triclinic AsGa4In2N3Sb2 (space group No. 1) was studied in HSE (remark: doubtful: it includes the strain energy of another functional's geometry), where its mixing enthalpy with respect to Cm InGa2As2Sb and Cm InGa2N2Sb equals 19.37 meV per atom.
Within GGA-PBEsol, triclinic As3Ga4In2NSb2 (space group No. 1) (remark: doubtful: it relaxed to a cell whose proportions differ from the given one's by over 8%) is found to have a mixing enthalpy with respect to Cm InGa2As2Sb and Cm InGa2N2Sb of 13.67 meV per atom.